Computed values

amorphous TiSi2O6, reaction Si-O + NH3 → Si-NH2 + H-O of one molecule with one Si-O bond, at one 1.61 Å bond picked for a low product, with the attacked Si bonded to 4 O, and the leaving O to 1 Si and 1 Ti at an angle of 159° to the bond / PBE0-D3(BJ) on r²SCAN+rVV10 geometries (remark: barely checked against measurements; a learned potential made the glass; other bonds change too; probably about 0.2 eV too low, to judge by coupled cluster on molecules; the search is unsure in glasses with a metal; the highest of 3 saddles) / activation energy Ea from the lowest-energy pre-reaction state at the bond 0.65 eV
α-cristobalite SiO2(101) with 4.9 single silanols per nm², band of the bend of OH bonded to Mo (one mode per cell) at the reacting site before the step O-MoCl3(OH)* + H2O → O-MoCl2(OH)2* + HCl (earlier: MoCl5 binds at O-H and loses Cl as HCl, then H2O replaces the grafted group's Cl with OH, releasing HCl), 1.6 nm² cell / r²SCAN+rVV10 (remark: such values missed their lab check in r2SCAN+rVV10) / vibrational frequency in the harmonic approximation 1124 cm⁻¹ / harmonic frequency with H replaced by D 814 cm⁻¹
the reaction CH3CH2I* → C2H5* + I* on Ru(0001) precovered with 1.3 hfac per nm², 1.59 nm² cell, hfac: hexafluoroacetylacetonate / RPBE//rev-vdW-DF2 (remark: further bonds break past the saddle) / activation energy from the adsorbed reactant 0.26 eV / reverse reaction barrier with respect to separately adsorbed products 1.36 eV
hydroxylated wurtzite ZnO(10-10) with 3.0 terminal OH, 3.0 bridging OH and 3.0 H2O per nm², C atom (in C5H7O2; bonded to O and 2 C; one of 2 alike) of reacted acetylacetone (enol) (split into C5H7O2 (on Zn) and H (on O)), surface coverage 0.75 nm⁻² / r²SCAN on r²SCAN+rVV10 geometries (remark: other products may be lower; less sure, as electrons probably drifted into a level that the hole pulls down) / net Bader charge of the core-ionized carbon atom, core-hole charge included -0.36 e / screening electrons gained by the adsorbate with the core hole (Bader count, which overstates charge transfer) 0.19